DFT results

## Al3 Sc1 Se6 (P-31c)
r²SCAN results
density: 3.01 g/cm³
energy above competing phases: 9 meV/atom
cohesive energy: 4.24 eV/atom

## La1 S2 Tl1 (R-3m)
r2SCAN+rVV10 results
density: 5.86 g/cm³
energy above competing phases: 6 meV/atom
cohesive energy: 4.91 eV/atom

## Ag1 Te2 (P-3m1)
r2SCAN+D4 results
density: 7.64 g/cm³
energy above competing phases: 65 meV/atom
states at Fermi level: 0.48 per eV per atom

## Ag2 Ge1 Te3 (Cmc2_1)
r2SCAN+rVV10 results
density: 6.04 g/cm³
energy above competing phases: 19 meV/atom
cohesive energy: 3.03 eV/atom

## rutile-type ZrO2 (P4_2/mnm)
r2SCAN+rVV10 results
density: 5.33 g/cm³
energy above competing phases: 74 meV/atom
cohesive energy: 7.62 eV/atom
observed: ZrO2 (phase not stated): cohesive energy 7.6 eV per atom; ZrO2 (α, monoclinic, P21/c): density 5.68 g/cm³ (293 K)

## Hf2 Ni2 Sn1 (P4_2/mnm)
r²SCAN results
density: 11.86 g/cm³
energy above competing phases: 30 meV/atom
cohesive energy: 5.64 eV/atom
states at Fermi level: 0.43 per eV per atom

## KMgPO4 (Pna21)
r²SCAN results
density: 2.53 g/cm³
energy above competing phases: 12 meV/atom
cohesive energy: 5.18 eV/atom

## CsCdSb (P4/nmm)
r2SCAN+rVV10 results
density: 5.67 g/cm³
energy above competing phases: -83 meV/atom
cohesive energy: 2.17 eV/atom
states at Fermi level: 0.09 per eV per atom

## Cl2 N4 S1 Zr4 (R-3m)
r2SCAN+D4 results
density: 4.90 g/cm³

## Co2 Rh1 S4 (Imma)
r²SCAN results
density: 5.16 g/cm³
energy above competing phases: 7 meV/atom
cohesive energy: 4.39 eV/atom

## Ga2 In1 Os1 (P-42_1m)
r2SCAN+rVV10 results
density: 9.58 g/cm³
energy above competing phases: -2 meV/atom
cohesive energy: 4.53 eV/atom

## Hf18 Li5 Mg1 N24 (Cmmm)
r²SCAN results
density: 11.19 g/cm³
energy above competing phases: 7 meV/atom
cohesive energy: 6.80 eV/atom
states at Fermi level: 0.14 per eV per atom

## HfTi3W2Al2 (Pn-3m)
r²SCAN results
density: 9.29 g/cm³
energy above competing phases: 91 meV/atom
cohesive energy: 5.66 eV/atom
states at Fermi level: 0.60 per eV per atom

## MnCoAs (F-43m)
r²SCAN results
density: 7.38 g/cm³
energy above competing phases: 83 meV/atom
cohesive energy: 3.86 eV/atom
states at Fermi level: 0.58 per eV per atom

## Al1 Bi2 Cs2 (Pnma)
r2SCAN+rVV10 results
density: 5.29 g/cm³
energy above competing phases: 10 meV/atom
cohesive energy: 2.53 eV/atom

## Sc2Tc3Ni (R-3m)
r²SCAN results
density: 7.66 g/cm³
cohesive energy: 5.60 eV/atom
states at Fermi level: 0.818 per eV per atom